First-principles data

Within DFT (r2SCAN), orthorhombic VNa3O4 [Pmn21] is found to have an E_form of -2.34 eV/atom. When VNa3O4 (phase not stated) is measured, the formation enthalpy is -1768 kJ/mol (298 K).

Within DFT (r2SCAN), trigonal SnTlSbO6 [P312] is found to have an E_form of -1.42 eV/atom.

Within r2SCAN+rVV10, orthorhombic NbBa2As3 [Pnma] is found to have an E_form of -1.12 eV/atom.

tetragonal Ru2CsSb2 [I4/mmm] was studied in r2SCAN+rVV10, where its E_form equals -0.20 eV/atom.

Cs7LiPt4Br8Cl16 [Cm] was studied in HSEsol, where its E_form equals -1.31 eV/atom.

Within r2SCAN+rVV10, CdZn4Te4S [Imm2] is found to have an E_form of -0.59 eV/atom.

Within DFT (r2SCAN), KCuZnTiSe3S [P1] is found to have an E_form of -1.08 eV/atom.

orthorhombic TaIrO4 [Fdd2] was studied in hybrid DFT (HSE06), where its E_form equals -1.96 eV/atom.

Within DFT (r2SCAN), Sr2Sc5O9 [C2/m] is found to have an E_form of -3.57 eV/atom.

rhombohedral CrLiF6 [R-3] was studied in r2SCAN+U+rVV10, where its E_form equals -2.56 eV/atom.

tetragonal Sn7Te8 [P4/mmm] was studied in r2SCAN+rVV10, where its E_form equals -0.22 eV/atom.

Cu2S [P3121] (no spin) was studied in DFT (r2SCAN), where its E_form equals -0.11 eV/atom. Measurements on Cu2S (chalcocite, P21/c) find a formation enthalpy of -79.5 kJ/mol, or -0.275 eV/atom (298.15 K).